Simulation summary

rev-vdW-DF2 gives an ordered monolayer of the carboxylic acid C7H6O2 (R-COOH → RCOO* + ½ H2, R = phenyl) on bare Cu(110) (4.46 molecules per nm², 2 per cell) (remark: this kind of calculation missed its lab check; such changes were mostly too negative; a thicker slab binds a little more weakly) a change in work function on coating of -0.52 eV.
BEEF-vdW on rev-vdW-DF2 geometries gives an ordered monolayer of the carboxylic acid C7H5F9O2 (R-COOH → RCOO* + ½ H2, R = 1H,1H,2H,2H-perfluorohexyl) on bare Al(111) (3.63 molecules per nm², 1 per cell) (remark: this kind of calculation missed its lab check; such changes were mostly too negative; a thicker slab binds a little more weakly) a change in work function on coating of 0.39 eV.
BEEF-vdW on rev-vdW-DF2 geometries predicts that an ordered monolayer of the phosphonic acid C8H19O3P (R-PO(OH)2 → RPO3H* + ½ H2, R = octyl) on bare Pd(111) (5.09 molecules per nm², 1 per cell) (remark: this kind of calculation missed its lab check; r2SCAN+rVV10's magnetism here may be an artefact; such changes were mostly too negative) has a change in work function on coating of -1.41 eV.
optB88-vdW on rev-vdW-DF2 geometries gives an ordered monolayer of the amine C18H39N (R-NH2 → RNH2*, R = octadecyl) on bare β-Ga2O3(010) (grafting density 1.46 molecules/nm², 1 per simulation cell) (remark: this kind of calculation missed its lab check; such changes were mostly too negative) a change in work function on coating (the step in the vacuum level, with no band bending) of -1.03 eV.
optB88-vdW on rev-vdW-DF2 geometries predicts that an ordered monolayer of the phosphonic acid C6H2F5O3P (R-PO(OH)2 → RPO3H* + ½ H2, R = pentafluorophenyl) on pristine (110) facet of Ta (grafting density 3.26 molecules/nm², 2 per simulation cell) (remark: this kind of calculation missed its lab check; such changes were mostly too negative; noisy by about 0.05 eV) has a change in work function on coating of -1.11 eV.
optB88-vdW on rev-vdW-DF2 geometries gives an ordered monolayer of the carboxylic acid C7H6O2 (R-COOH → RCOO* + ½ H2, R = phenyl) on bare θ-TaN(0001), ending in Ta (3.36 molecules per nm², 1 per cell) (remark: this kind of calculation missed its lab check; such changes were mostly too negative; noisy by about 0.05 eV; a carboxylate has bent over, and binds through its carbon too) a change in work function on coating of -1.90 eV.
optB88-vdW on rev-vdW-DF2 geometries gives an ordered monolayer of the phosphonic acid C6H2F5O3P (R-PO(OH)2 → RPO3H* + ½ H2, R = pentafluorophenyl) on bare Ir(111) (2.62 molecules per nm², 1 per cell) (remark: this kind of calculation missed its lab check; such changes were mostly too negative; noisy by about 0.05 eV) a change in work function on coating of -0.64 eV.
rev-vdW-DF2 predicts that an ordered monolayer of the silanetriol C6H3F5O3Si (O-H* + R-Si(OH)3 → O-Si(OH)2R* + H2O, R = pentafluorophenyl) on (0001) face of α-quartz (SiO2) carrying 9.7 geminal silanol groups per square nanometre (grafting density 3.25 molecules/nm², 2 per simulation cell) (remark: this kind of calculation missed its lab check; such changes were mostly too negative; the silanes aren't cross-linked; includes a rearrangement of the surface) has a change in work function on coating (the step in the vacuum level, with no band bending) of 0.33 eV.
optB88-vdW on rev-vdW-DF2 geometries predicts that an ordered monolayer of the alcohol C18H38O (R-OH → RO* + H*, R = octadecyl, H* on a surface anion) on bare rutile GeO2(110) (3.74 molecules per nm², 2 per cell) (remark: this kind of calculation missed its lab check; sensitive to the slab's thickness; such changes were mostly too negative; protons moved, so the layer isn't quite the equation's product) has a change in work function on coating (the step in the vacuum level, with no band bending) of -2.29 eV.
r²SCAN+rVV10 on rev-vdW-DF2 geometries gives an ordered monolayer of the carboxylic acid C7H5F9O2 (R-COOH → RCOO* + ½ H2, R = 1H,1H,2H,2H-perfluorohexyl) on pristine (111) facet of Pt (grafting density 2.5 molecules/nm², 1 per simulation cell) (remark: this kind of calculation missed its lab check; such changes were mostly too negative) a change in work function on coating of -0.15 eV.
BEEF-vdW on rev-vdW-DF2 geometries predicts that an ordered monolayer of the thiol C4H10S (R-SH → RS* + ½ H2, R = butyl) on pristine (110) facet of Nb (grafting density 3.72 molecules/nm², 2 per simulation cell) (remark: this kind of calculation missed its lab check; such changes were mostly too negative) has a change in work function on coating of -1.79 eV.
r²SCAN+rVV10 on rev-vdW-DF2 geometries predicts that an ordered monolayer of the carboxylic acid C19H38O2 (R-COOH → RCOO* + ½ H2, R = octadecyl) on bare ZrN(100) (3.82 molecules per nm², 2 per cell) (remark: this kind of calculation missed its lab check; such changes were mostly too negative) has a change in work function on coating of 0.25 eV.